DFT results

- Ge(111):H (one H per top Ge atom) after 4.8 nm⁻² of the H is displaced by Cl, surface unit cell of 1.25 nm²: r2SCAN+rVV10 (remark: this method missed its lab check on level shifts) change in the vacuum level from the unmodified surface, with potentials aligned deep in the slab 1.37 eV